SrMgNi in Immm, no. 71
functional: DFT (r2SCAN)
unscreened plasma energy of the conduction electrons: 3.57 eV
lowest unscreened intraband plasma energy over electric-field directions: 2.97 eV
energy of the lowest plasmon mode: 6.44 eV
plasmonic FOM (−Re ε/Im ε) at 633 nm: 0.51
solar absorptance αs (opaque): 38 %
T_vis of a 10 nm film: 32 %

YNiCu2 in R3m
functional: DFT (r2SCAN)
unscreened plasma energy of the conduction electrons: 4.77 eV
lowest unscreened intraband plasma energy over electric-field directions: 3.42 eV
energy of the lowest plasmon mode: 12.34 eV
plasmonic FOM (−Re ε/Im ε) at 633 nm: 0.49
solar absorptance αs (opaque): 35 %
T_vis of a 10 nm film: 29 %

Ca2Ni5Zn5 in Pmmm, no. 47
functional: DFT (r2SCAN)
unscreened plasma energy of the conduction electrons: 4.66 eV
lowest unscreened intraband plasma energy over electric-field directions: 3.23 eV
energy of the lowest plasmon mode: 6.91 eV
plasmonic FOM (−Re ε/Im ε) at 633 nm: 0.70
solar absorptance αs (opaque): 35 %
T_vis of a 10 nm film: 37 %

BaZn2SnBi in P4/nmm, no. 129
functional: r²SCAN+rVV10
unscreened plasma energy of the conduction electrons: 4.54 eV
lowest unscreened intraband plasma energy over electric-field directions: 1.34 eV
energy of the lowest plasmon mode: 11.35 eV
solar absorptance αs (opaque): 43 %
T_vis of a 10 nm film: 17 %
width of the photon-energy range with hyperbolic dispersion: 0.26 eV